pristine Ru(0001), reaction [C4H9S]* + TiI4 → I* + [C4H9S]TiI3 at a full inhibitor layer of butanethiol (bound by BuSH → C4H9S* + ½ H2; 5.7 per nm²), slab cell with a surface area of 1.57 nm² by r2SCAN+rVV10 (remark: not checked against measurements; a higher saddle may lie on the way; an inhibitor lifts off the surface, over an unknown barrier; includes a rearrangement of the surface; the top may be a constrained point on the way into the layer) => apparent barrier (transition state vs. separated reactants) 1.69 eV
hydroxylated monoclinic HfO2(-111), with 2.3 terminal OH and 2.3 bridging OH per nm², reaction [C6H5N]H* + Ru(EtCp)2 → [C6H5N]Ru(EtCp)* + EtCpH (Ru(EtCp)2 = bis(ethylcyclopentadienyl)ruthenium) at a full inhibitor layer of aniline (bound by aniline + OH* → C6H6N* + H2O; 4.6 per nm²), 1.31 nm² cell by ωB97M-V//r2SCAN+rVV10 (remark: not checked against measurements; from a constrained structure, not a true saddle) => apparent barrier (transition state vs. separated reactants) 10.16 eV, barrier height measured from the adsorbed state 10.90 eV
bare TiN(100), reaction SiH3(NSi2H6) → SiH2(NSi2H6)* + H* at a full inhibitor layer of butanethiol (bound by BuSH → C4H9S* + ½ H2; 5.6 per nm²), less one molecule per cell,, 1.78 nm² cell by rev-vdW-DF2//r2SCAN+rVV10 (remark: not checked against measurements; the reference layer relaxed to a lower form) => apparent barrier (transition state vs. separated reactants) 1.30 eV, ΔE‡ shift of the TS level by the inhibitor (inhibited − uninhibited, best site on each) 1.77 eV, reaction energy from the separated reactants to the adsorbed products 0.28 eV
pristine W(110), reaction MoOCl4 → MoOCl3* + Cl* at a full inhibitor layer of aniline (bound by aniline → C6H6N* + ½ H2; 2.7 per nm²), less one molecule per cell,, slab cell with a surface area of 1.48 nm² by rev-vdW-DF2//r2SCAN+rVV10 (remark: not checked against measurements; from a constrained structure, not a true saddle) => apparent barrier (transition state vs. separated reactants) -5.02 eV
bare Cu(111), reaction Ru(EtCp)(dmpd) → Ru(dmpd)* + EtCp* (Ru(EtCp)(dmpd) = (2,4-dimethylpentadienyl)(ethylcyclopentadienyl)ruthenium) at a full inhibitor layer of 3-hexyne (bound by hexyne → C6H9* + ½ H2; 2.7 per nm²), 1.48 nm² cell by r2SCAN+rVV10 (remark: not checked against measurements; a surface atom is drawn up, over an unknown barrier; from a constrained structure, not a true saddle) => apparent barrier (transition state vs. separated reactants) 3.00 eV, barrier height measured from the adsorbed state 3.65 eV, ΔE‡ shift of the TS level by the inhibitor (inhibited − uninhibited, best site on each) 2.97 eV
a-SiO2 with an OH site density of 4.1 sites/nm², reaction O-H* + GaMe3 → O-GaMe2* + CH4 (GaMe3 = trimethylgallium) at a full inhibitor layer of (dimethylamino)trimethylsilane (bound by SiMe3(NMe2) + H* → SiC3H9* + C2H7N; 2.8 per nm²), slab cell with a surface area of 1.45 nm² by optB88-vdW//r2SCAN+rVV10 (remark: not checked against measurements; one patch of a glass that a learned potential made; the slab has a lower form) => apparent barrier (transition state vs. separated reactants) 0.97 eV, barrier height measured from the adsorbed state 1.66 eV, ΔE‡ shift of the TS level by the inhibitor (inhibited − uninhibited, best site on each) 1.45 eV, reaction energy from the separated reactants to the adsorbed products -0.67 eV, ΔE_rxn (separated reactants → separated products) -1.03 eV
amorphous MoO3 with 4.1 OH per nm² (a model of molybdenum's native oxide), reaction O-[C4H12NSi]* + Hf(NMe2)4 → O-Hf(NMe2)3* + [C4H12NSi]NMe2 (Hf(NMe2)4 = tetrakis(dimethylamido)hafnium) at a full inhibitor layer of bis(dimethylamino)dimethylsilane (bound by SiMe2(NMe2)2 + H* → SiC4H12N* + C2H7N; 2.0 per nm²), less one molecule per cell,, 1.46 nm² cell by r2SCAN+rVV10 (remark: not checked against measurements; a structure isn't fully relaxed; from a constrained structure, not a true saddle; its electronic state is in doubt; may be too low, as electrons probably enter the slab's coarsely sampled conduction band; one patch of a glass that a learned potential made) => apparent barrier (transition state vs. separated reactants) -0.09 eV, barrier height measured from the adsorbed state 2.02 eV